DFT results

KS2Sc [P-3m1, #164] / PBEsol / low-frequency dielectric constant: 15
Li3AgSn2O6 [P21] / HSE06 / cell volume per atom: 14 Å³ per atom
BiYZr [P4/nmm, #129] / WC (remark: doubtful: it includes the strain energy of another functional's geometry) / E_form: -0.7 eV atom⁻¹
Li2InAlSeS3 [P1], -0.8% biaxial strain in the (001) plane / optB86b-vdW / calculated minimum direct band gap: 2.689 eV
Ti3Mo [Amm2] / r2SCAN / electronic density of states near the Fermi level (within about 0.2 eV): 1.271 states/eV per atom / average electron speed at the Fermi level: 2.555 10⁵ m/s / direction-averaged ω_p: 4.197 eV / ρ × λ (directional average): 8.729 10⁻¹⁶ Ω m²
CsRb2Ir3S6 [Cm], -1% biaxial strain in the (001) plane / r2SCAN / wavenumber of the lowest-lying optical phonon at the Brillouin zone centre (negative if imaginary): 71.39 1/cm
CaNb2O6 [C2/m] / r2SCAN / E_form: -3.2 eV atom⁻¹; vs experimental value: CaNb2O6 (Pbcn): formation enthalpy -2675.2 kJ/mol (298 K)
Cs2Li2ThO4 [C2/m] / LDA / calculated minimum direct band gap: 3.608 eV
Cu2Ti [P6/mmm, #191] / SOGGA11 / electronic density of states near the Fermi level (within about 0.2 eV): 0.810 states/eV per atom / average electron speed at the Fermi level: 3.678 10⁵ m/s
MnGaAl2 [I4/mmm] / LAK / calculated band gap: 0.0 eV
wakefieldite (yttrium orthovanadate), [001]–[100] shear strain: +4.5% / MACE-MPA-0+D3(BJ) (machine-learned potential) / energy relative to the unstrained structure: 3.432 meV atom⁻¹ / shear stress τ: 1.758 GPa
anatase hafnium dioxide, ε_[001] = -2%, uniaxial / r2SCAN / energy relative to the unstrained structure: 2.840 meV atom⁻¹ / applied uniaxial stress (σ > 0 for tension): -3.119 GPa